Calculated properties

Fe3Co2 [I4/mmm]
functional: r²SCAN
density of electronic states g(E) within roughly 0.2 eV on either side of the Fermi level: 0.410 states/eV per atom
spin polarization P close to the Fermi level: -37.01 %
max. atomic spin moment m$_{s}$: 2.949 μ_B